Computed values

Within r2SCAN+rVV10, an isolated slab with 6 metal-atom layers built from bulk ferroelectric Pca21 HfO₂ in the (111) orientation (polar axis c, with 1 × (OH⁻ added on the positive face and H⁺ added on the negative face), doped with 1 La for Hf and 1 interstitial H per 45 Å² cell, dopants in the middle layers) (remark: not checked against measurements) is found to have a dopant-induced mean bond-vector change of cation layer 1 (layers counted from the polarization's positive face) of 0.01 Å, a dopant-induced mean bond-vector change of cation layer 2 (layers counted from the polarization's positive face) of 0.02 Å, a dopant-induced mean bond-vector change of cation layer 3 (layers counted from the polarization's positive face) of 0.10 Å, a dopant-induced mean bond-vector change of cation layer 4 (layers counted from the polarization's positive face) of 0.23 Å, a dopant-induced mean bond-vector change of cation layer 5 (layers counted from the polarization's positive face) of 0.07 Å and a dopant-induced mean bond-vector change of cation layer 6 (layers counted from the polarization's positive face) of 0.02 Å. Within r2SCAN+rVV10, a free-standing (111) film of 6 cation layers cut from polar orthorhombic (Pca21) ZrO2 (polar axis c, with 1 × (OH⁻ added on the positive face and H⁺ added on the negative face), doped with 2 La for Zr and 1 O vacancy per 46 Å² cell, dopants in the middle layers) (remark: not checked against measurements; the doped film is only metastable) is found to have a dopant-induced mean bond-vector change of cation layer 1 (layers counted from the polarization's positive face) of 0.06 Å, a dopant-induced mean bond-vector change of cation layer 2 (layers counted from the polarization's positive face) of 0.18 Å, a dopant-induced mean bond-vector change of cation layer 3 (layers counted from the polarization's positive face) of 0.49 Å, a dopant-induced mean bond-vector change of cation layer 4 (layers counted from the polarization's positive face) of 0.46 Å, a dopant-induced mean bond-vector change of cation layer 5 (layers counted from the polarization's positive face) of 0.11 Å and a dopant-induced mean bond-vector change of cation layer 6 (layers counted from the polarization's positive face) of 0.03 Å. a free-standing (101) film of 6 cation layers cut from tetragonal (P42/nmc) ZrO2 (indexed on a 3.6 × 3.6 × 5.2 Å cell, bare, doped with 1 Y for Zr and 1 interstitial H per 45 Å² cell, dopants in the middle layers) was studied in r2SCAN+rVV10 (remark: not checked against measurements; the doped film is only metastable), where its layer-resolved mean bond-vector change on doping, cation layer 1 from either surface, face-averaged equals 0.15 Å, its layer-resolved mean bond-vector change on doping, cation layer 2 from either surface, face-averaged equals 0.13 Å and its layer-resolved mean bond-vector change on doping, cation layer 3 from either surface, face-averaged equals 0.20 Å. an unsupported (101) nanosheet comprising 6 cationic layers of t-HfO₂ (P42/nmc) (indexed with a = 3.6 Å, b = 3.6 Å, c = 5.2 Å, clean slab, 2 Hf replaced by Sc in the middle layers, with 1 O vacancy, per 45 Å² cell) was studied in r2SCAN+rVV10 (remark: not checked against measurements; includes the doped film's leaving its phase), where its layer-resolved mean bond-vector change on doping, cation layer 1 from either surface, face-averaged equals 0.52 Å, its layer-resolved mean bond-vector change on doping, cation layer 2 from either surface, face-averaged equals 0.53 Å and its layer-resolved mean bond-vector change on doping, cation layer 3 from either surface, face-averaged equals 0.54 Å. Within r2SCAN+rVV10, an unsupported (101) nanosheet comprising 6 cationic layers of t-Hf₀.₅Zr₀.₅O₂ (P42/nmc) (indexing cell 3.6 × 3.6 × 5.2 Å, Hf–Zr alternating-plane order, bare faces, 2 In-for-Hf and 1 O vacancy per 45 Å² cell, dopants in the surface cation layer) (remark: not checked against measurements; includes the doped film's leaving its phase) is found to have a mean change on doping in the bond vectors of cation layer 1, counted from the face near the dopants of 0.56 Å, a mean change on doping in the bond vectors of cation layer 2, counted from the face near the dopants of 0.50 Å, a mean change on doping in the bond vectors of cation layer 3, counted from the face near the dopants of 0.48 Å, a mean change on doping in the bond vectors of cation layer 4, counted from the face near the dopants of 0.48 Å, a mean change on doping in the bond vectors of cation layer 5, counted from the face near the dopants of 0.48 Å and a mean change on doping in the bond vectors of cation layer 6, counted from the face near the dopants of 0.47 Å. a freestanding (-111)-oriented monoclinic ZrO₂ (P21/c) thin film with a thickness of 6 cation layers (2×1, bare, 1 Si for Zr per cell (89 Å²), dopants in the cation layer just beneath the outermost one) was studied in r2SCAN+rVV10 (remark: not checked against measurements), where its mean change on doping in the bond vectors of cation layer 1, counted from the face near the dopants equals 0.15 Å, its mean change on doping in the bond vectors of cation layer 2, counted from the face near the dopants equals 0.22 Å, its mean change on doping in the bond vectors of cation layer 3, counted from the face near the dopants equals 0.05 Å, its mean change on doping in the bond vectors of cation layer 4, counted from the face near the dopants equals 0.02 Å, its mean change on doping in the bond vectors of cation layer 5, counted from the face near the dopants equals 0.01 Å and its mean change on doping in the bond vectors of cation layer 6, counted from the face near the dopants equals 0.01 Å. a free-standing (001) film of 6 cation layers cut from polar orthorhombic (Pca21) ZrO2 (polar axis c, 1×2 cell, with 2 × (OH⁻ added on the positive face and H⁺ added on the negative face), doped with 2 Al for Zr and 1 O vacancy per 53 Å² cell, dopants in the middle layers) was studied in r2SCAN+rVV10 (remark: not checked against measurements; the doped film is only metastable), where its dopant-induced mean bond-vector change of cation layer 1 (layers counted from the polarization's positive face) equals 0.31 Å, its dopant-induced mean bond-vector change of cation layer 2 (layers counted from the polarization's positive face) equals 0.43 Å, its dopant-induced mean bond-vector change of cation layer 3 (layers counted from the polarization's positive face) equals 0.64 Å, its dopant-induced mean bond-vector change of cation layer 4 (layers counted from the polarization's positive face) equals 0.13 Å, its dopant-induced mean bond-vector change of cation layer 5 (layers counted from the polarization's positive face) equals 0.10 Å and its dopant-induced mean bond-vector change of cation layer 6 (layers counted from the polarization's positive face) equals 0.04 Å. a freestanding (001)-oriented monoclinic Hf₀.₅Zr₀.₅O₂ (P21/c) thin film with a thickness of 6 cation layers (Hf and Zr in alternate planes, 2×1 cell, bare, doped with 1 Ge for Hf per 53 Å² cell, dopants in the outermost cation layer at the face with the lower vacuum level before doping) was studied in r2SCAN+rVV10 (remark: not checked against measurements; includes a lasting rearrangement of the host), where its mean bond-vector displacement upon doping in cation plane 1, counted from the undoped film's higher-vacuum-level face equals 0.01 Å, its mean bond-vector displacement upon doping in cation plane 2, counted from the undoped film's higher-vacuum-level face equals 0.02 Å, its mean bond-vector displacement upon doping in cation plane 3, counted from the undoped film's higher-vacuum-level face equals 0.03 Å, its mean bond-vector displacement upon doping in cation plane 4, counted from the undoped film's higher-vacuum-level face equals 0.07 Å, its mean bond-vector displacement upon doping in cation plane 5, counted from the undoped film's higher-vacuum-level face equals 0.22 Å and its mean bond-vector displacement upon doping in cation plane 6, counted from the undoped film's higher-vacuum-level face equals 0.52 Å. Within r2SCAN+rVV10, an isolated slab with 6 metal-atom layers built from bulk ferroelectric Pca21 Hf₀.₅Zr₀.₅O₂ in the (100) orientation (polar axis along c, Hf and Zr occupying alternate planes, 1×2 surface supercell, bare, 2 Sm dopant(s) on Hf sites + 1 O vacancy per 51 Å², dopants in the central layers of the film) (remark: not checked against measurements; the doped film is only metastable) is found to have a mean bond-vector displacement upon doping in cation plane 1, counted from the undoped film's higher-vacuum-level face of 0.36 Å, a mean bond-vector displacement upon doping in cation plane 2, counted from the undoped film's higher-vacuum-level face of 0.43 Å, a mean bond-vector displacement upon doping in cation plane 3, counted from the undoped film's higher-vacuum-level face of 0.39 Å, a mean bond-vector displacement upon doping in cation plane 4, counted from the undoped film's higher-vacuum-level face of 0.14 Å, a mean bond-vector displacement upon doping in cation plane 5, counted from the undoped film's higher-vacuum-level face of 0.05 Å and a mean bond-vector displacement upon doping in cation plane 6, counted from the undoped film's higher-vacuum-level face of 0.02 Å. Within r2SCAN+rVV10, an unsupported (101) nanosheet comprising 6 cationic layers of t-ZrO₂ (P42/nmc) (indexed to lattice parameters 3.6, 3.6 and 5.2 Å, clean slab, each 45 Å² surface cell containing 1 O vacancy and 2 Lu on second-cation-layer Zr sites) (remark: not checked against measurements) is found to have a mean change on doping in the bond vectors of cation layer 1, counted from the face near the dopants of 0.52 Å, a mean change on doping in the bond vectors of cation layer 2, counted from the face near the dopants of 0.29 Å, a mean change on doping in the bond vectors of cation layer 3, counted from the face near the dopants of 0.09 Å, a mean change on doping in the bond vectors of cation layer 4, counted from the face near the dopants of 0.03 Å, a mean change on doping in the bond vectors of cation layer 5, counted from the face near the dopants of 0.01 Å and a mean change on doping in the bond vectors of cation layer 6, counted from the face near the dopants of 0.02 Å. Within r2SCAN+rVV10, a free-standing (100) film of 6 cation layers cut from polar orthorhombic (Pca21) ZrO2 (polar axis c, 1×2 cell, bare, doped with 1 Nb for Zr and 1 N for O per 51 Å² cell, dopants in the second cation layer) (remark: not checked against measurements) is found to have a mean change on doping in the bond vectors of cation layer 1, counted from the face near the dopants of 0.12 Å, a mean change on doping in the bond vectors of cation layer 2, counted from the face near the dopants of 0.14 Å, a mean change on doping in the bond vectors of cation layer 3, counted from the face near the dopants of 0.06 Å, a mean change on doping in the bond vectors of cation layer 4, counted from the face near the dopants of 0.02 Å, a mean change on doping in the bond vectors of cation layer 5, counted from the face near the dopants of 0.01 Å and a mean change on doping in the bond vectors of cation layer 6, counted from the face near the dopants of 0.01 Å. a free-standing (110) film of 6 cation layers cut from rutile (P42/mnm) TiO2 (2×1 cell, bare, doped with 1 Zn for Ti and 1 O vacancy per 38 Å² cell, dopants in the second cation layer) was studied in r2SCAN+rVV10 (remark: not checked against measurements), where its mean change on doping in the bond vectors of cation layer 1, counted from the face near the dopants equals 0.11 Å, its mean change on doping in the bond vectors of cation layer 2, counted from the face near the dopants equals 0.51 Å, its mean change on doping in the bond vectors of cation layer 3, counted from the face near the dopants equals 0.05 Å, its mean change on doping in the bond vectors of cation layer 4, counted from the face near the dopants equals 0.02 Å, its mean change on doping in the bond vectors of cation layer 5, counted from the face near the dopants equals 0.00 Å and its mean change on doping in the bond vectors of cation layer 6, counted from the face near the dopants equals 0.00 Å.